Simulation summary

Calculations on HgZnSeTe in R3m with DFT-LDA (remark: doubtful: it includes the strain energy of another functional's geometry) yield an E_f of -0.29 eV per atom. Calculations on Li2IrReO6 in R-3 with DFT (PBEsol) (remark: doubtful: it includes the strain energy of another functional's geometry) yield an E_f of -1.56 eV per atom. With PET-OMat-S (machine-learned potential), we obtain for MoGeSi in I4mm an E_f of -0.27 eV per atom. With DFT (PBE), we obtain for LiAg2Ge in Fm-3m an E_f of -0.17 eV per atom. With optB88-vdW, we obtain for Ti3VSi4 in Pmmm (remark: doubtful: it includes the strain energy of another functional's geometry) an E_f of -0.38 eV per atom. With DFT (PBEsol), we obtain for Zr2CuSe4 in Fd-3m an E_f of -1.12 eV per atom. Calculations on In2Ga3As5 in Cm with DFT (PBEsol) yield an E_f of -0.25 eV per atom. With PET-OMat-S (machine-learned potential), we obtain for a freestanding sheet of Sb3GaSe2Te4 in Cm (1-layer) (remark: doubtful: it includes the strain energy of another functional's geometry) an E_f of -0.18 eV per atom. With DFT-LDA, we obtain for CsTlSnCl6 in F-43m an E_f of -1.69 eV per atom. With PET-OMat-S (machine-learned potential), we obtain for sulvanite Cu3VS4 an E_f of -0.62 eV per atom. With DFT-LDA, we obtain for Ga3P2Sb in P3m1 an E_f of -0.24 eV per atom. With MACE-MPA-0 (machine-learned potential), we obtain for Ti4Mo3WC4N4 in P3m1 an E_f of -0.62 eV per atom.